DFT results

* C₂Hf₃N₂Zr₃ [Pm, #6], under biaxial strain of +1.6% in the (010) plane: LDA D(E) averaged from about 0.2 eV below to about 0.2 eV above E_F 0.612 states/eV per atom, strain energy per atom 9.259 meV/atom, mean in-plane normal stress in the tension-positive convention 6.474 GPa